Relaxed structures from a DFT study of N on O's site near the interface of SiO2 on Si3N4

They can include metastable forms and reference structures, such as a clean host or a free molecule. Learned potentials proposed many of the starting structures, and made any amorphous part.

A periodic cell (H22N163O149Si194, charge -1), relaxed in HSE06:
528
Lattice="11.3 11.3 0 -11.3 11.3 0 0.0291 0.0511 25.4063" pbc="T T T"
O 8.492 8.952 0.082
O -4.964 10.144 0.134
N 1.862 6.455 0.204
Si -4.4 8.622 0.244
O 6.349 10.206 0.174
O -2.256 5.91 0.329
Si 6.946 8.702 0.307
Si -8.048 9.731 0.295
Si 3.228 9.79 0.328
O -0.785 10.599 0.328
O 10.623 10.63 0.283
N -0.535 7.877 0.423
O -2.282 17.262 0.367
N 1.821 17.772 0.353
N -0.54 19.191 0.447
Si -1.645 2.24 0.617
Si -1.635 13.571 0.706
O -0.175 2.897 0.79
N -7.07 8.371 0.804
O 5.041 17.217 0.776
Si 1.218 2.012 0.907
O 5.068 6.037 0.88
N 4.255 8.494 0.893
N 1.699 9.281 0.86
N 1.723 20.563 0.876
O -0.188 14.272 0.963
N -7.49 11.148 1.071
N 3.798 11.204 1.117
Si 1.178 13.343 1.073
Si 6.179 16.098 1.062
Si -5.151 16.159 1.096
Si 3.534 3.908 1.164
N -2.941 3.105 1.275
Si -5.757 10.923 1.27
Si 5.529 10.958 1.307
N -2.968 14.418 1.29
Si 3.515 15.147 1.336
Si -1.243 6.618 1.377
Si -1.268 17.948 1.423
O 2.605 2.609 1.472
N -5.011 12.361 1.593
N 6.303 12.381 1.623
O 2.582 13.863 1.685
N 5.126 14.836 1.731
N -6.182 14.858 1.686
Si 1.586 6.123 1.817
N -4.649 7.967 1.831
Si 10.693 11.168 1.846
N -2.011 12.191 1.839
N 9.305 12.17 1.778
N 6.681 8.047 1.895
Si -0.655 11.135 1.884
N -0.049 5.509 1.958
N -0.079 16.827 2.011
Si 1.545 17.442 1.974
N 0.753 0.924 2.149
Si -3.506 12.919 2.066
Si 7.825 12.913 2.061
N 0.697 12.2 2.222
N 2.773 4.977 2.252
N 2.741 16.277 2.346
N -4.137 5.287 2.406
Si -6.237 8.43 2.371
Si 5.087 8.509 2.437
N -4.15 16.616 2.441
Si 1.338 9.189 2.548
Si 1.337 20.504 2.565
Si -5.774 13.498 2.675
Si 5.567 13.488 2.734
Si -3.2 3.907 2.78
N -6.066 10.073 2.789
Si -3.246 15.213 2.796
N -0.273 21.112 2.828
Si -3.867 6.923 2.939
N -2.112 7.103 2.882
H -0.992 9.055 2.918
N -0.284 9.779 2.852
N 5.248 10.147 2.853
Si -7.518 11.036 2.862
Si 3.775 11.068 2.901
N -2.119 18.427 2.922
H -1 20.416 2.944
N 1.518 7.535 3.016
Si -3.877 18.254 2.977
N 1.491 18.855 3.082
Si -0.258 4.632 3.416
N -4.219 13.87 3.393
N 7.137 13.869 3.404
H 3.617 7.017 3.469
N -8.885 10.193 3.5
N 2.406 10.195 3.506
Si -0.305 15.927 3.459
H 3.625 18.23 3.468
N -6.984 12.593 3.588
N 4.334 12.617 3.645
N 0.943 3.435 3.677
N -1.749 3.856 3.722
N -6.876 7.504 3.684
N 4.432 7.555 3.72
N 0.893 14.735 3.744
N -1.795 15.158 3.739
Si 0.761 1.711 3.765
Si 2.454 4.256 3.76
Si 0.726 13.002 3.833
Si 2.397 15.549 3.854
H -1.518 1.874 4.055
H -1.559 13.162 4.087
N -0.783 1.278 4.404
Si -1.609 6.711 4.516
N -0.816 12.593 4.46
N -0.099 5.996 4.618
N -4.455 7.364 4.569
N 6.844 7.38 4.609
Si -1.629 18.016 4.552
N 2.465 5.668 4.673
Si 1.386 6.913 4.659
N 2.431 16.979 4.733
N -0.122 17.298 4.654
Si 1.354 18.225 4.724
N 3.473 3.531 4.946
N -9.316 12.447 4.877
N 1.979 12.442 4.903
N 3.43 14.835 5.016
N -2.827 5.547 5.1
Si -6.039 7.203 5.148
Si -9.39 10.726 5.081
Si 1.905 10.714 5.09
Si -7.754 13.171 5.073
Si 3.538 13.173 5.114
N -2.843 16.853 5.136
Si 5.257 7.214 5.176
H -3.892 13.77 5.193
H 7.449 13.766 5.187
Si -2.23 4.013 5.435
Si -2.261 15.31 5.451
N 0.338 10.417 5.675
Si 10.306 11.613 5.748
N 0.343 21.71 5.659
N -2.014 7.772 5.833
Si -1.005 11.609 5.782
Si 3.319 4.981 5.922
Si -3.489 6.836 5.906
Si -3.502 18.141 5.945
N -2.021 19.071 5.867
N 4.874 5.67 6.029
N -3.243 14.009 5.953
N 8.088 14.012 5.952
Si 3.314 16.299 5.966
N 4.878 16.965 6.015
N 1.889 7.674 6.18
N -8.224 10.141 6.233
N 3.069 10.136 6.248
N 1.864 19 6.215
N -2.368 10.678 6.271
N 8.934 10.685 6.261
H -0.417 16.252 6.349
H -0.399 4.965 6.351
H -5.75 10.668 6.434
H 5.548 10.668 6.437
N -6.227 8.268 6.547
N -1.092 4.284 6.64
N 5.073 8.276 6.574
N -1.1 15.562 6.637
N -7.121 12.837 6.669
N 4.178 12.83 6.695
Si -7.936 8.522 6.791
Si 3.361 8.513 6.795
Si -1.993 9.077 6.882
Si -2.004 20.389 6.89
Si -7.027 11.135 6.967
Si 4.274 11.126 6.98
N -0.56 0.852 7.294
N 2.284 5.149 7.339
N -0.564 12.142 7.327
N -4.281 6.545 7.381
Si 0.364 10.633 7.379
N 2.283 16.473 7.376
Si -5.512 16.572 7.443
Si 5.807 16.566 7.419
N -4.295 17.85 7.418
Si 0.357 21.935 7.364
Si -3.833 13.784 7.544
Si 7.479 13.786 7.538
N 6.073 14.836 7.644
Si 1.839 6.775 7.712
N -3.597 9.152 7.726
N 7.692 9.164 7.73
Si -3.315 10.886 7.74
Si 7.983 10.896 7.734
N -5.235 14.841 7.657
Si 1.832 18.098 7.742
Si -4.962 8.124 7.836
Si 6.327 8.133 7.863
N -0.529 9.277 7.947
N -4.503 12.162 7.914
N 6.799 12.167 7.917
N -0.543 20.589 7.948
N -9.673 11.498 8.141
Si -6.621 13.841 8.082
Si 4.685 13.842 8.091
Si -1.035 3.784 8.235
N 1.63 11.499 8.157
Si -1.038 15.077 8.234
N 0.597 3.147 8.28
N 3.165 7.673 8.324
N 0.596 14.444 8.28
N 3.172 18.992 8.324
Si 0.529 1.485 8.404
Si 0.532 12.783 8.426
N -2.366 2.708 8.502
N -2.372 14.006 8.5
Si 1.97 4.059 8.617
Si 1.963 15.36 8.627
N -7.096 10.843 8.695
N 4.211 10.839 8.707
N 4.918 16.837 8.837
N 4.899 5.535 8.864
N 0.593 6.941 8.921
N -8.028 14.38 8.882
N 3.276 14.391 8.886
N 0.583 18.255 8.939
N 8.87 11.15 9.184
N -2.424 11.152 9.184
Si -5.642 11.662 9.228
Si 5.663 11.66 9.239
Si 0.253 8.592 9.294
Si 0.222 19.903 9.303
N -5.674 8.135 9.45
Si -8.718 10.961 9.434
Si 2.591 10.961 9.445
Si 4.306 18.307 9.428
Si 4.292 7.008 9.457
N 5.612 8.139 9.479
N -1.071 4.855 9.574
Si 9.397 12.748 9.58
Si -1.9 12.751 9.579
N -1.078 16.153 9.568
H -6.024 16.276 9.619
H 5.286 16.277 9.595
N -6.207 13.149 9.707
N 5.094 13.149 9.711
N 1.7 9.536 9.878
N 1.671 20.842 9.868
N -0.223 1.254 9.96
N -0.222 12.568 9.984
H -1.912 4.819 10.128
H -1.94 16.156 10.091
N 1.725 4.835 10.15
Si 0.256 5.736 10.185
N 1.704 16.13 10.156
Si 0.241 17.038 10.189
N -4.84 10.637 10.287
N 6.455 10.631 10.309
Si -7.738 13.587 10.415
Si 3.559 13.585 10.414
Si -3.257 11.169 10.669
Si 8.043 11.156 10.674
N -8.902 12.287 10.668
N 2.401 12.288 10.675
Si -5.435 9.126 10.83
N -0.392 8.668 10.885
Si 5.86 9.118 10.867
N -0.419 19.961 10.902
H -2.502 7.031 11.014
N -2.875 12.866 10.969
N 8.421 12.856 10.971
N 3.864 17.777 11.02
H -2.519 18.312 11.036
N 3.874 6.479 11.065
Si 2.924 16.31 11.339
Si 0.631 0.845 11.364
Si 2.927 5.012 11.356
Si 0.631 12.162 11.39
Si 1.169 9.204 11.473
Si 1.155 20.496 11.463
N -7.631 14.765 11.72
N 3.645 14.758 11.713
N -0.134 6.238 11.822
Si -1.33 7.522 11.752
N -0.144 17.535 11.829
Si -1.355 18.809 11.781
O -4.253 8.727 11.904
O 7.046 8.717 11.939
N -6.834 9.15 11.9
N 4.477 9.126 11.959
N 8.682 10.741 12.24
N -2.612 10.751 12.228
Si -7.544 7.618 12.305
N -10.375 10.663 12.262
N 0.927 10.677 12.276
Si 3.756 7.602 12.372
N 2.027 8.004 12.416
N 2.028 19.3 12.393
Si -2.247 12.466 12.487
Si 9.05 12.455 12.486
N -0.547 1.575 12.579
N -0.55 12.891 12.625
O 2.217 5.404 12.78
O 2.23 16.707 12.766
Si 1.136 6.603 12.932
Si 1.142 17.896 12.917
Si -3.873 9.916 12.987
Si 7.426 9.912 13.019
N -5.228 11.033 13.022
O 5.558 16.002 12.968
N 6.064 11.027 13.056
O -5.73 15.991 13.109
N -1.705 8.134 13.307
Si -6.703 10.214 13.307
Si -6.825 14.785 13.296
Si 4.47 14.804 13.274
Si 4.597 10.197 13.356
N -1.768 19.376 13.353
H -1.135 8.945 13.521
O -8.07 11.064 13.525
O 3.24 11.066 13.55
O -3.305 12.943 13.647
O -5.959 13.474 13.606
O 5.351 13.508 13.618
H -1.166 20.154 13.607
N -6.662 7.035 13.746
O 7.994 12.931 13.652
Si -9.639 10.716 13.791
Si 1.663 10.751 13.807
Si -5.316 5.938 13.921
O -3.867 6.72 13.868
N 4.581 7.021 13.864
Si -4.818 12.414 13.95
Si 6.473 12.423 13.961
Si 0.065 1.863 14.122
Si -5.406 17.201 14.129
O -3.949 17.966 14.086
O 1.114 3.076 14.193
Si 0.034 13.193 14.188
O 1.015 14.469 14.282
O 0.795 6.87 14.507
Si -2.907 7.902 14.503
O 0.803 18.154 14.489
O 3.528 3.669 14.634
N -3.739 9.407 14.629
O -10.414 11.85 14.6
O 0.935 11.915 14.619
O 3.505 14.995 14.61
Si -2.963 19.186 14.581
O 1.391 9.432 14.664
N 7.541 9.415 14.668
O 1.417 20.7 14.668
N -6.456 9.527 14.889
N 4.831 9.519 14.949
O -1.113 2.133 15.172
Si -6.809 7.907 15.232
Si 4.44 7.913 15.349
O -1.151 13.376 15.262
O 6.185 16.457 15.336
Si 2.164 3.259 15.428
Si 1.484 19.291 15.441
Si 1.432 8.037 15.458
O -4.892 11.792 15.459
O 6.378 11.816 15.477
Si 2.134 14.671 15.452
Si -5.011 10.155 15.618
O -5.342 16.44 15.584
Si 6.269 10.18 15.656
O 3.013 18.936 15.794
O 2.943 7.691 15.881
O -2.226 7.712 15.951
O -2.278 19.048 16.033
O -9 13.139 16.244
O -5.714 7.385 16.33
O 2.215 13.282 16.327
O 1.482 4.366 16.439
O 1.546 15.851 16.45
O 5.461 7.372 16.52
Si -5.012 5.965 16.73
Si -1.129 1.954 16.772
O -0.874 5.751 16.866
O 0.693 8.269 16.865
Si -1.167 13.371 16.878
O -0.911 17.08 16.875
O 0.778 19.444 16.876
Si -5.149 17.245 16.983
O -0.044 0.851 17.202
O -5.113 9.914 17.224
O 8.67 12.873 17.152
Si -2.048 6.783 17.263
O 6.151 9.966 17.268
Si -9.738 12.101 17.312
O -2.712 13.314 17.303
Si -2.115 18.067 17.305
Si 0.173 4.639 17.403
O -3.536 6.115 17.378
O -9.428 10.485 17.393
O 1.838 10.625 17.433
O -0.102 12.25 17.365
Si 1.52 12.24 17.418
Si 0.225 16.065 17.414
O -3.593 17.391 17.433
O -0.707 3.302 17.515
O -0.546 14.68 17.532
O 5.405 16.418 17.739
Si 1.111 9.3 18.065
Si 1.16 20.481 18.078
O -5.888 16.505 18.206
O -6.849 14.054 18.388
O 4.607 14.083 18.363
Si -5.493 10.763 18.563
Si 5.794 10.776 18.635
O -6.984 11.382 18.594
O -4.519 12.015 18.612
Si 7.918 13.099 18.553
O 7.211 14.555 18.584
O -1.685 7.533 18.669
O -0.305 9.741 18.712
O 4.326 11.451 18.744
O 6.776 12.021 18.726
O -9.197 12.71 18.697
Si -3.52 13.242 18.703
Si 5.73 15.196 18.728
O -1.723 18.776 18.72
O -0.258 20.931 18.717
O 2.181 12.841 18.775
O 0.58 5.078 18.876
O 0.582 16.498 18.915
Si -7.629 12.795 19.075
Si 3.759 12.924 19.124
O -4.375 14.561 19.117
Si -5.913 15.166 19.14
O 2.014 8.488 19.153
O 2.057 19.669 19.185
Si -1.373 8.873 19.561
Si -1.372 20.121 19.572
O 9.004 12.804 19.701
O -2.792 9.591 19.799
O 8.527 9.578 19.802
O -2.382 12.842 19.768
O -5.307 9.884 19.92
O 6.001 9.868 19.962
O 5.684 15.907 20.169
O 3.82 17.868 20.223
O 3.78 6.773 20.329
Si 0.793 4.994 20.476
Si 2.403 7.61 20.479
Si 0.72 16.297 20.513
Si 2.488 18.774 20.487
O -7.583 13.1 20.64
O 1.948 3.885 20.661
O 3.884 13.404 20.661
O 1.816 15.123 20.704
N -6.596 15.529 20.695
O 1.237 6.524 20.854
Si -3.988 9.861 20.867
Si 7.338 9.857 20.884
O 1.31 17.748 20.976
O -0.702 8.817 21.052
Si 4.813 16.905 21.091
O -0.716 20.03 21.063
Si 8.972 12.293 21.238
O -0.581 4.547 21.27
Si -2.416 12.321 21.295
Si -7.972 14.566 21.298
O -0.664 15.851 21.29
Si 4.446 5.771 21.447
O -3.708 11.336 21.533
O 7.66 11.34 21.513
Si 3.1 14.541 21.497
O 10.229 11.338 21.575
O -1.138 11.402 21.622
O 2.744 8.645 21.685
O 2.874 19.778 21.707
O -2.266 2.403 22.029
O -5.512 6.504 21.986
O -4.079 8.7 21.993
O 7.216 8.717 22.025
O 3.96 15.836 21.965
O 5.756 6.509 22.057
O -2.378 13.734 22.093
Si -0.473 21.249 22.136
Si -0.506 10.018 22.161
Si -1.152 3.532 22.438
O 1.043 10.41 22.443
O 1.103 21.557 22.369
O 3.346 5.257 22.533
Si -1.276 14.872 22.48
O 2.627 13.754 22.798
O -8.405 13.983 22.751
O 0.12 2.643 22.866
Si -4.481 7.378 22.867
Si 6.782 7.416 22.921
Si -9.111 9.218 22.961
Si 2.135 9.343 22.993
O -0.031 14.006 23.012
O -3.195 6.458 23.243
O -3.212 17.805 23.266
O -1.231 9.491 23.5
O -1.178 20.76 23.503
Si 1.539 2.948 23.581
O -1.892 4.315 23.667
Si 1.396 14.246 23.687
O -1.956 15.671 23.714
O 1.227 8.253 23.765
O 1.468 15.921 23.762
O 1.294 19.45 23.796
O 1.424 4.543 23.922
O 3.697 17.847 24.014
O 3.759 6.894 24.098
O -8.066 9.83 24.05
O 3.203 9.925 24.082
Si 2.769 5.521 24.188
Si -2.909 5.343 24.404
N -5.153 7.777 24.391
Si -2.962 16.71 24.445
N 6.214 7.841 24.481
Si 2.564 16.803 24.588
H -1.715 13.137 24.74
H 9.474 13.106 24.662
O 1.592 1.81 24.762
O 1.509 13.2 24.918
O 3.618 4.386 25.038
O -4.326 4.751 25
O -4.363 16.112 25.035
Si -6.562 7.164 25.133
Si -1.311 9.268 25.096
Si -1.276 20.61 25.105
Si 4.777 7.295 25.247
O 3.38 15.541 25.193
Si 1.13 7.969 25.348
O -2.823 8.874 25.4
Si 1.11 19.292 25.388
